First-principles data

Compound; Space group; System; Theory; Remark; Result
Zr3Al(111); Pm-3m; 7.6 Å thick layer; GGA-PBEsol; doubtful: it includes the strain energy of another functional's geometry; specific surface energy 1.90 J m⁻²
TiPtSe4; P-3m1; As dopant on a Se site (next to 3 Ti), 25% As substitution; PBE+D3(BJ); -; DOS within ~0.4 eV of E_F 0.372 states/eV per atom
SrCo2Ge2; I4/mmm; (101) surface, 3.7 Å film; GGA-PBEsol; -; specific surface energy 1.45 J m⁻²
ordered Sn0.5Si0.5O2(010); Cmmm; 6.4 Å thick layer; HSE06@PBE; -; calculated band gap 3.32 eV
HfZrTi2O8; P2; neutral Zr-on-Ti antisite (site 2 of 2), 24-atom cell, from the pure elements; MACE-MPA-0+D3(BJ) (machine-learned potential); -; ΔE_f -1.07 eV
ordered Hf0.5Zr0.5In(010); P21/m; 4.1 Å thick layer; GGA-PBEsol; -; "average nearest-neighbour interatomic distance 2.875 angstrom; separation of the film's two opposite outermost atomic planes 2.914 angstrom; shortest interatomic distance 2.871 angstrom"
EuRh2As2; I4/mmm; -; SevenNet-l3i5 (machine-learned potential); -; atomic volume 19.7 Å3/atom
Ti2CN; R-3m; S dopant on a N site, 1 out of 7; SevenNet-l3i5 (machine-learned potential); -; energy of substitution 1.50 eV